surface reaction Hf(CH3)2(ads) + H(ads) → Hf(CH3)(ads) + CH4(ads) on Si-terminated HfSi(210) (lattice parameters b < c < a)
functional: rev-vdW-DF2
remark: this method puts whole depositions too far uphill
ΔE_rxn (species adsorbed separately): 0.43 eV

wurtzite GaN (space group P63mc), Li(Ga)-Sc(Ga) associate, charge -2, Cs symmetry, local vibrational mode: the 8th highest of 9, in a phonon gap
functional: DFT (r2SCAN)
remark: its lab check passed, but had no case like this
ω_harm: 424 cm^-1
ω_harm (⁶Li substituted for ⁷Li at the defect Li): 432 cm^-1

excess fluorine atom in a-Cu50Ta50, single cell, lowest-energy site, Ta neighbors at 2.14, 2.15, 2.23 and 2.26 Å
functional: DFT (r2SCAN)
remark: a learned potential made the glass
Bader charge QB of fluorine: -0.83 e
approximate V̄_F per atom: 8.9 Å³
largest shift in a host atom's position (one tantalum atom): 0.47 Å

2H-MoS2 (space group P63/mmc), H(i) defect, spin-polarized, total moment 0 μB at charge state +1 and 1 μB at charge state 0
functional: HISS
ΔQ in the one-dimensional configuration coordinate diagram (+1/0): 2.33 amu^½ Å
ΔR_max between charge states +1 and 0: 1.08 Å